Calculated properties

Compound; Space group; System; Theory; Remark; Energy difference ΔE with respect to the Pm arrangement having 75% dissimilar-atom pairs [meV per atom]
Co6Al5Ga3; Pm; Pm order with 50% unlike pairs; HSE06; doubtful: it includes the strain energy of another functional's geometry; 1.174